Computed values

Sc5MgPd4 in P4/mmm, #123 by DFT (r2SCAN) → reflectance at 450 nm 25 %, reflectance at 550 nm 49 %, reflectance at 633 nm 59 %, reflectance at 650 nm 60 %